formula, symmetry, functional, spin-splitting energy ΔE (VB) [meV], energy separation of the spin-split conduction bands [meV]
C6H10O6, No. 5, r2SCAN+SOC, 0.00, 1
Cd(SH)Cl, Pmn21, r2SCAN+SOC, 0.00, 0.00